We ran ωB97M-V//ωB97X-D3(BJ) on an intermediate of the gas-phase protolysis Ir(hfac)(CO)2 + N2H4 → Ir(NH2NH)(CO)2 + Hhfac (singlet, whose only reacting bonds are the old H-N and the new Ir-N; Hhfac: hexafluoroacetylacetone (enol), hfac: hexafluoroacetylacetonate) (remark: not checked against measurements) and found that its H_rel (298 K, separated reactants as zero) is 21.4 kJ mol⁻¹.

We ran rev-vdW-DF2 on NH3(a) → NH2(a) + H(a) on Ru(10-15) precovered with 1.2 2,3-dimethylbutadiene/nm² (1.69 nm² cell, dmbd: 2,3-dimethylbutadiene) (remark: not checked against measurements) and found that its surface reaction energy ΔE, each adsorbate in its own cell is -0.73 eV.

We ran DFT-PBEsol on a 4-atom Nb cluster on bare Ge(100), with buckled dimers (p(2×2)) (unreacted with the surface) (remark: the same calculation in r2SCAN+rVV10 missed its lab check; an atom lies within the surface; may include a change of the surface itself; the flat form isn't level) and found that its ΔE(upright or heaped − flat-lying) is 0.84 eV.

We ran PBE0-D3(BJ)//ωB97X-D3(BJ) on W(CO)5 + HBr → WHBr(CO)5 (gas phase, oxidative addition) (remark: the same calculation in ωB97M-V missed its lab check on activation energies; part of the path wasn't followed, so the barrier may be higher) and found that its ΔHTS (298 K, singlet, step 1 of 2, vs. separated reactants) is -58.8 kJ mol⁻¹.

When a C atom (bonded to H and 2 C, and to 3 W of the surface) of intact adsorbed Pt(MeCp)Me3 on bare W(110) (coverage 0.88 per nm²) is calculated with r²SCAN+rVV10 (remark: partly dissociated, with a bond stretched by over 18%; at best metastable, as a reacted form is lower), the internuclear distance of the carbon-hydrogen bond is 1.11 angstrom, the shortest C-C bond distance is 1.49 angstrom, the longest C–C bond length is 1.55 angstrom, the d_min(C_ads–W_surf) is 2.36 angstrom, the length of the longest bond from carbon to surface tungsten is 2.53 angstrom and the Δz above the uppermost heavy atom of the adsorbate-free surface is 1.8 angstrom.

When wurtzite AlN with Mg on 12.5% of the cation sites and Zr on 12.5% of the cation sites, with the dopants filling adjacent basal planes in turn (stress-free, Al36Mg6Zr6N48 cell, lowest unconstrained path found for polarization reversal in 48 formula units) is calculated with DFT-PBEsol (remark: not checked against measurements), the barrier height for polarization switching is 68.7 meV per formula unit.

We ran DFT-PBEsol on the band of the twist of CH2 bonded to two C (mixed with the bend of NH bonded to two Si; the lower in wavenumber of 2 such; one mode per cell) at the reacting site after the step Ru(chd)(CO)3 → Ru(chd)(CO)2* + CO (chd = 1,3-cyclohexadiene) on β-Si3N4(0001) with 6.0 NH2 and 6.0 NH per nm² (1.5 nm² cell) (remark: such values missed their lab check in r2SCAN+rVV10; the product may have lower forms) and found that its band position (harmonic approximation) is 1143 cm⁻¹.

When the recoil ejection of F from the surface of MoS2 monolayer after addition of F at an areal density of 1.4 per square nanometre (2.715 eV F recoil perpendicular to and away from the surface, outermost site, 1 F–S surface bond, cell area 1.40 nm², 0 K, one run) is calculated with r²SCAN molecular dynamics, the restoring force on the fluorine atom at t = 10.26 fs is 1.74 eV/Å, the restoring force on the fluorine atom at t = 23.44 fs is 1.43 eV/Å, the restoring force on the fluorine atom at t = 40.62 fs is 0.56 eV/Å, the restoring force on the fluorine atom at t = 60.23 fs is 0.09 eV/Å and the restoring force on the fluorine atom at t = 79.84 fs is 0.08 eV/Å.